Calculated properties

With DFT (PBEsol), we obtain for Al0.83Sc0.17N (wurtzite), La content 12.5% of cation sites (stress-free, one quasi-random Al34Sc8La6N48 cell, uniform polarization reversal through the layered hexagonal structure) (remark: the same calculation in r2SCAN+rVV10 missed its lab check; real films switch at far lower fields) an intrinsic coercive field from the path's steepest slope (forward) of 20.4 MV/cm and an intrinsic coercive field from the path's steepest slope (backward) of 25.3 MV/cm.
Calculations on an O atom (bonded to 4 In; 3.24 Å from the defect) at interstitial H (charge +1; as a hydroxyl; nearest metals Zn at 2.5 Å, Zn at 2.5 Å, In at 2.8 Å, In at 2.9 Å and In at 3.1 Å) in non-crystalline In-Zn oxide of metal composition In:Zn = 1:1 with r2SCAN meta-GGA (remark: such values missed their lab check; a learned potential made the glass) yield a quadrupole coupling C_Q of ¹⁷O of -1.65 MHz and a field-gradient asymmetry η of 0.29.
With DD-PBE0, we obtain for the F_O defect in a-In-Ga-Zn-O with a cation ratio of In:Ga:Zn = 2:2:1 (at an O site originally bonded to Ga at 1.88 Å, Ga at 1.93 Å, In at 2.13 Å) (remark: a learned potential made the glass; not checked against measurements; one site in one model) a transition level below conduction band (+1/-1) of -0.22 eV.
With HSE06 on r2SCAN geometries, we obtain for an In atom (bonded to 5 O at 2.03 to 2.29 Å) in amorphous-phase In2O3 (defect-free, quenched sample 2) (remark: such values missed their lab check, which had only other elements; a learned potential made the glass) a quadrupole coupling C_Q of ¹¹⁵In of 282 MHz.
Calculations on Si nitride Si-N bond cleavage by HF2⁻ (Si(NH2)2(OH)-NHSiH3 cluster, aqueous phase) (3 further explicit waters, etchant at 1 mol/L, associative path) with DLPNO-CCSD(T)/CBS//B3LYP-D4 plus ωB97M-V/SMD solvation (remark: this method missed its lab check; the change with temperature is unreliable; probably overstates the barrier, as another protonated group would leave first; ωB97M-V's Si-N barriers are far below those from measured etch rates) yield a log10 of the Eyring rate per bond in s⁻¹ (80 °C, 1 mol/L of etchant) of -0.3.
With rev-vdW-DF2, we obtain for a 3-atom Cu cluster on monolayer WSe2 (unreacted with the surface) (remark: the same calculation in r2SCAN+rVV10 missed its lab check) an energy of the heaped or upright form less the flat-lying form of -0.23 eV.
With r2SCAN + Boltzmann transport, we obtain for tetragonal Sc2RuIn (P4/mmm) (remark: this method missed its lab check) a phonon-limited resistivity at 673 K (along a) of 42.7 μΩ cm, a phonon-limited resistivity at 673 K (along c) of 21.2 μΩ cm and a phonon-limited resistivity at 673 K (averaged over directions) of 31.9 μΩ cm.
Calculations on the splitting of surface-bound HCN into surface-bound CH and one nitrogen adatom on the hafnium/nitrogen-terminated (100) face of HfN with rev-vdW-DF2 (remark: not checked against measurements; the program warned about an electronic state) yield a reaction energy (each species adsorbed separately) of 1.92 eV.